{"compound": "tetragonal Ba₄Sn₃O₁₀ (barium tin oxide)", "space_group": "I4/mmm", "method": "a calculation of effective masses (r2SCAN on HSE06's structure, without spin-orbit coupling)", "distance from the holes' edge to the other spin's [eV]": 0.00}
{"compound": "wurtzite beryllium selenide", "method": "a calculation of effective masses (r2SCAN on HSE06's structure, without spin-orbit coupling)", "distance from the holes' edge to the other spin's [eV]": 0.00}
{"compound": "In3GaN4", "space_group": "I-42m", "method": "a calculation of effective masses (r2SCAN on HSE06+D3's structure, without spin-orbit coupling)", "distance from the holes' edge to the other spin's [eV]": 0.00}